First-principles data

Crystal	Space group	Functional	Remark	net magnetization [μB per atom]
FeOsBi₂I₂ (iron osmium bismuth iodide)	No. 10	GGA-PBEsol	doubtful	0.09
MgFeCo₄O₈ (magnesium iron cobalt oxide)	No. 119	PBE+U	-	0.29